With LAK, we obtain for In3PS3 (space group Pmn21) a net magnetic moment μ of 0.00 μ_B/atom.
With r²SCAN, we obtain for GaAlN2 (space group Pna21) a net magnetic moment μ of 0.00 μ_B/atom.